Task: estimate the PBE+D3(BJ) result for a sheet of MgZnI4 (P2/m) (1 layer).
Answer: electron affinity 4.1 eV

Task: estimate the DFT-PBE result for a neutral Al monovacancy (site 4 of 5) in NbWAl10 (P312) (36-atom cell, μi = μi(pure element)).
Answer: E_f 2.3 eV

Q: What does BLYP give for the (001) surface plane of silver perrhenate scheelite (8.7 Å thick)?
A: The calculated bandgap energy is 2.4 eV.

Task: estimate the MACE-MPA-0+D3(BJ) (machine-learned potential) result for In2HfSiO7 (Cm).
Answer: mean atomic volume 14 Å³/atom